{"formula": "MgBaLi₂As₂O₈", "sg": "P3̄", "xc": "PBEsol+D3", "formation energy [eV per atom]": -2.14}
{"formula": "Ge₂BiSbTe₂Se₃", "sg": "Cm", "xc": "PBEsol", "remark": "doubtful: it includes the strain energy of another functional's geometry", "formation energy [eV per atom]": -0.15}
{"formula": "vacancy-ordered double perovskite rubidium hexabromostannate", "xc": "r2SCAN", "formation energy [eV per atom]": -1.52}
{"formula": "PtNiFe₄Co₆", "sg": "Fmm2", "xc": "PBEsol", "formation energy [eV per atom]": 0.01}
{"formula": "CuAuNi₂Fe₂", "sg": "Pm", "xc": "r2SCAN", "remark": "doubtful: it includes the strain energy of another functional's geometry", "formation energy [eV per atom]": 0.09}
{"formula": "VZrTeS₇", "sg": "P1", "xc": "SevenNet-l3i5 (machine-learned potential)", "formation energy [eV per atom]": -0.55}
{"formula": "Sc₂Ge₂Se₂S₃", "sg": "P3m1", "xc": "LDA", "remark": "doubtful: it includes the strain energy of another functional's geometry", "formation energy [eV per atom]": -1.14}
{"formula": "LaSi₂TaO₈", "sg": "I4̄m2", "xc": "PW91", "remark": "doubtful: it includes the strain energy of another functional's geometry", "formation energy [eV per atom]": -2.83}
{"formula": "NiPt₄Mo₂Si₅", "sg": "Pm", "xc": "PBEsol", "formation energy [eV per atom]": -0.53}
{"formula": "BiSbSTe₂", "sg": "R3m", "xc": "PET-OMat-S (machine-learned potential)", "remark": "doubtful: it includes the strain energy of another functional's geometry", "formation energy [eV per atom]": -0.17}
{"formula": "FeCo", "sg": "P2₁/m", "xc": "LDA", "remark": "doubtful: it includes the strain energy of another functional's geometry", "formation energy [eV per atom]": 0.08}
{"formula": "Mo₂WNbS₈", "sg": "Pm", "case": "isolated sheet, 1 layer", "xc": "PBE+D3(BJ)", "formation energy [eV per atom]": -0.94}